First-principles data

At the LAK with a full core hole on r2SCAN geometries level, an O atom (neighbours Ga at 1.91 Å (which has 4 O), Zn at 1.94 Å (3 O), Zn at 2.02 Å (3 O), Zn at 2.21 Å (6 O); 3.03 Å from the defect) at an O vacancy (charge 0; the missing O was bonded to 1 In, 1 Ga and 2 Zn; nearest metals Ga at 1.5 Å, In at 1.9 Å, Zn at 2.2 Å, Zn at 2.5 Å and In at 3.5 Å) in InGaZnO4 quenched into the amorphous state at 270 K ps⁻¹ (1 eV line broadening, absolute energy scale set by the measured peak of ZnO) (remark: not checked against measurements; a learned potential made the glass) shows an O K-edge absorption cross section at the 1st of 3 peaks of 0.84 Mb, a X-ray absorption cross-section σ at the 2nd of 3 O K-edge peaks of 0.90 Mb and an O K-edge absorption cross section at the 3rd of 3 peaks of 1.21 Mb.
According to r2SCAN with a full core hole, an O atom (neighbours Ga at 1.78 Å (which has 4 O), Ga at 1.85 Å (4 O), In at 2.16 Å (6 O); 2.92 Å from the defect) at an O vacancy (charge +2; the missing O was bonded to 1 In and 2 Ga; nearest metals Ga at 2.6 Å, In at 2.7 Å, Ga at 2.8 Å, Zn at 3.3 Å and Ga at 3.3 Å) in amorphous indium gallium zinc oxide with an atomic ratio of In:Ga:Zn = 2:1:2 (1 eV line broadening, absolute energy scale set by the measured peak of ZnO) (remark: not checked against measurements; a learned potential made the glass) has an O K-edge absorption cross section at the 1st of 2 peaks of 0.83 Mb and a X-ray absorption cross-section σ at the 2nd of 2 O K-edge peaks of 1.00 Mb.
At the r2SCAN with a full core hole level, an O atom (neighbours Ga at 1.84 Å (which has 4 O), Ga at 1.84 Å (4 O), Zn at 2.00 Å (4 O)) in amorphous indium gallium zinc oxide with an atomic ratio of In:Ga:Zn = 1:3:2 (quenched structure 1 without defects, reorganized into a lower-energy form, spectrum broadened by 1 eV, energy scale aligned using the measured ZnO peak) (remark: not checked against measurements; a learned potential made the glass) shows an O K-edge absorption cross section at the 1st of 2 peaks of 1.14 Mb and a X-ray absorption cross-section σ at the 2nd of 2 O K-edge peaks of 1.24 Mb.
According to LAK with a full core hole on r2SCAN geometries, an O atom (neighbours Ga at 1.88 Å (which has 5 O), In at 2.15 Å (5 O), In at 2.16 Å (5 O), In at 2.33 Å (7 O)) in amorphous indium-gallium oxide (1:1 In:Ga) (pristine, quenched model 1, 1 eV broadening, energies calibrated against the measured ZnO peak) (remark: not checked against measurements; a learned potential made the glass) has an O K-edge absorption cross section at the 1st of 3 peaks of 1.07 Mb, a X-ray absorption cross-section σ at the 2nd of 3 O K-edge peaks of 0.75 Mb and an O K-edge absorption cross section at the 3rd of 3 peaks of 0.56 Mb.
At the LAK with a full core hole on r2SCAN geometries level, an O atom (neighbours Ga at 1.90 Å (which has 5 O), In at 2.10 Å (6 O), Zn at 2.11 Å (4 O), Zn at 2.20 Å (4 O); 2.79 Å from the defect) at an O vacancy (charge 0; the missing O was bonded to 1 Ga and 3 Zn; nearest metals Zn at 1.5 Å, Ga at 1.6 Å, Zn at 2.2 Å, Zn at 2.6 Å and Zn at 2.8 Å) in amorphous indium gallium zinc oxide with an atomic ratio of In:Ga:Zn = 1:1:4 (1 eV line broadening, absolute energy scale set by the measured peak of ZnO) (remark: not checked against measurements; a learned potential made the glass; includes a lasting rearrangement of the glass) shows an O K-edge absorption cross section at the 1st of 4 peaks of 1.10 Mb, a X-ray absorption cross-section σ at the 2nd of 4 O K-edge peaks of 0.58 Mb, an O K-edge absorption cross section at the 3rd of 4 peaks of 0.74 Mb and a cross section at the 4th of 4 maxima in the O K-edge XANES of 0.42 Mb.
At the LAK with a full core hole on r2SCAN geometries level, an O atom (neighbours In at 2.07 Å (which has 5 O), In at 2.07 Å (5 O), In at 2.08 Å (6 O)) in amorphous indium gallium zinc oxide with an atomic ratio of In:Ga:Zn = 3:1:1 (pristine, quenched model 2, 1 eV broadening, energies calibrated against the measured ZnO peak) (remark: not checked against measurements; a learned potential made the glass) shows an O K-edge absorption cross section at the 1st of 2 peaks of 1.08 Mb and a X-ray absorption cross-section σ at the 2nd of 2 O K-edge peaks of 0.65 Mb.
At the r2SCAN with a full core hole level, an O atom (neighbours Zn at 1.93 Å (which has 4 O), Zn at 1.98 Å (4 O), Zn at 2.05 Å (4 O), In at 2.22 Å (6 O); 2.14 Å from the defect) at an O vacancy (charge +2; the missing O was bonded to 3 In and 1 Zn; nearest metals Zn at 1.7 Å, In at 2.6 Å, In at 2.7 Å, In at 2.8 Å and Zn at 3.2 Å) in amorphous indium-zinc oxide (1:3 In:Zn) (1 eV line broadening, absolute energy scale set by the measured peak of ZnO) (remark: not checked against measurements; a learned potential made the glass; includes a lasting rearrangement of the glass) shows an O K-edge absorption cross section at the 1st of 2 peaks of 0.94 Mb and a X-ray absorption cross-section σ at the 2nd of 2 O K-edge peaks of 0.56 Mb.
At the LAK with a full core hole on r2SCAN geometries level, an O atom (neighbours Zn at 1.97 Å (which has 4 O), Zn at 2.02 Å (4 O), In at 2.11 Å (5 O), Zn at 2.12 Å (5 O)) in amorphous indium gallium zinc oxide with an atomic ratio of In:Ga:Zn = 5:1:6 (pristine, quenched model 1, 1 eV broadening, energies calibrated against the measured ZnO peak) (remark: not checked against measurements; a learned potential made the glass) shows an O K-edge absorption cross section at the 1st of 3 peaks of 0.98 Mb, a X-ray absorption cross-section σ at the 2nd of 3 O K-edge peaks of 0.83 Mb and an O K-edge absorption cross section at the 3rd of 3 peaks of 0.61 Mb.